We ran LAK on r2SCAN geometries on an O atom (bonded to 3 In and 1 Zn; 3.86 Å from the defect) at an O vacancy with one H 2.3 Å away (charge -1; as H on metal; the missing O was bonded to 1 In and 3 Zn; the metals nearest to the vacant site are In at 1.9 Å, Zn at 2.0 Å, Zn at 2.2 Å, Zn at 2.2 Å and In at 3.0 Å) in amorphous In-Zn-O with In:Zn = 1:1 (remark: such values missed their lab check; a learned potential made the glass; it may ionize in a larger cell; metals trap two of the electrons, and in HSE06 such forms are almost never as stable as charge +1) and found that its ¹⁷O quadrupolar coupling constant C_Q is -2.93 MHz. We ran r²SCAN on an O atom (bonded to 3 In and 1 Zn; 2.71 Å from the defect) at an O vacancy (charge +2; the missing O was bonded to 3 In and 1 Zn; nearest metals In at 2.2 Å, In at 2.4 Å, Zn at 2.7 Å, In at 2.7 Å and Zn at 2.9 Å) in amorphous mixed oxide of indium, gallium and zinc in the atomic proportions 3:1:1 (remark: such values missed their lab check; a learned potential made the glass) and found that its ¹⁷O quadrupolar coupling constant C_Q is 3.35 MHz and its EFG asymmetry parameter η is 0.86. We ran HSE06 on r2SCAN geometries on an O atom (bonded to 2 In and 1 Ga; 3.38 Å from the defect) at interstitial H (charge -1; as H on metal; nearest metals In at 1.8 Å, In at 2.8 Å, Zn at 2.9 Å, Ga at 3.2 Å and In at 3.2 Å) in amorphous mixed oxide of indium, gallium and zinc in the atomic proportions 10:1:1 (remark: such values missed their lab check; a learned potential made the glass; usually not the lowest form at this charge; includes a lasting rearrangement of the glass) and found that its ¹⁷O quadrupolar coupling constant C_Q is 5.11 MHz. We ran r2SCAN with semicore states on an O atom (bonded to 3 Ga at 1.85 to 2.06 Å) in amorphous mixed oxide of indium, gallium and zinc in the atomic proportions 1:4:1 (defect-free, melt-quenched sample 7) (remark: such values missed their lab check; a learned potential made the glass) and found that its ¹⁷O quadrupolar coupling constant C_Q is 5.11 MHz. We ran LAK on r2SCAN geometries on an O atom (bonded to 2 In and 1 Ga; 3.22 Å from the defect) at interstitial H (charge +1; as a hydroxyl; nearest metals In at 2.4 Å, In at 2.6 Å, In at 2.6 Å, In at 2.8 Å and In at 2.9 Å) in amorphous In-Ga oxide (In:Ga = 3:1) (remark: such values missed their lab check; a learned potential made the glass) and found that its ¹⁷O quadrupolar coupling constant C_Q is 4.58 MHz. When an O atom (bonded to 3 Ga; 2.92 Å from the defect) at interstitial H (charge +1; as a hydroxyl; nearest metals Ga at 2.6 Å, Ga at 2.6 Å, Ga at 2.7 Å, Ga at 3.1 Å and In at 3.3 Å) in amorphous In-Ga-O with In:Ga = 1:2 is calculated with HSE06 on r2SCAN geometries (remark: such values missed their lab check; a learned potential made the glass; includes a lasting rearrangement of the glass), the ¹⁷O quadrupolar coupling constant C_Q is 5.49 MHz. When an O atom (bonded to 2 Ga and 2 Zn; to 2 Ga and 1 Zn without the defect; 2.35 Å from the defect) at an O vacancy (charge 0; the missing O was bonded to 1 Ga and 3 Zn; nearest metals Zn at 1.6 Å, Ga at 1.6 Å, Zn at 2.4 Å, Zn at 2.4 Å and Ga at 3.2 Å) in amorphous Ga-Zn oxide (Ga:Zn = 1:5) is calculated with HSE06 on r2SCAN geometries (remark: such values missed their lab check; a learned potential made the glass), the ¹⁷O quadrupolar coupling constant C_Q is -3.52 MHz. We ran HSE06 on r2SCAN geometries on an O atom (bonded to 2 Ga and 1 Zn; 1.47 Å from the defect) at an O vacancy (charge +2; the missing O was bonded to 3 Ga; nearest metals Ga at 1.8 Å, Ga at 2.2 Å, Ga at 2.5 Å, Zn at 2.9 Å and Zn at 3.8 Å) in amorphous Ga-Zn-O with Ga:Zn = 1:1 (remark: such values missed their lab check; a learned potential made the glass; includes a lasting rearrangement of the glass) and found that its ¹⁷O quadrupolar coupling constant C_Q is -5.80 MHz. We ran r²SCAN on an O atom (bonded to 2 In and 1 Ga; 3.93 Å from the defect) at interstitial H (charge -1; as a hydroxyl; nearest metals In at 2.1 Å, In at 2.4 Å, In at 2.4 Å, In at 2.7 Å and In at 2.8 Å) in amorphous In-Ga-O with In:Ga = 2:1 (remark: such values missed their lab check; a learned potential made the glass; the structure isn't a minimum in HSE06; it may ionize in a larger cell; metals trap two of the electrons, and in HSE06 such forms are almost never as stable as charge +1) and found that its ¹⁷O quadrupolar coupling constant C_Q is 4.32 MHz and its EFG asymmetry parameter η is 0.43. When an O atom (bonded to 1 In, 1 Ga and 2 Zn; to 1 In, 1 Ga and 1 Zn without the defect; 3.56 Å from the defect) at interstitial H (charge -1; as H on metal; nearest metals Ga at 1.6 Å, In at 2.6 Å, Ga at 2.7 Å, Zn at 2.7 Å and Ga at 2.8 Å) in amorphous In-Ga-Zn oxide (In:Ga:Zn = 2:1:1) is calculated with HSE06 on r2SCAN geometries (remark: such values missed their lab check; a learned potential made the glass; usually not the lowest form at this charge), the ¹⁷O quadrupolar coupling constant C_Q is -2.27 MHz. When an O atom (bonded to 3 Ga at 1.81 to 1.98 Å) in Ga$_2$O$_3$ in the amorphous phase (defect-free, melt-quenched sample 5) is calculated with LAK on r2SCAN geometries (remark: such values missed their lab check; a learned potential made the glass), the ¹⁷O quadrupolar coupling constant C_Q is 5.49 MHz. We ran HSE06 on r2SCAN geometries on an O atom (bonded to 2 In and 1 Ga; 3.34 Å from the defect) at interstitial H (charge -1; as H on metal; nearest metals Zn at 1.7 Å, In at 2.0 Å, Ga at 3.0 Å, In at 3.3 Å and Zn at 3.4 Å) in amorphous mixed oxide of indium, gallium and zinc in the atomic proportions 3:2:1 (remark: such values missed their lab check; a learned potential made the glass; usually not the lowest form at this charge; includes a lasting rearrangement of the glass) and found that its ¹⁷O quadrupolar coupling constant C_Q is 6.35 MHz.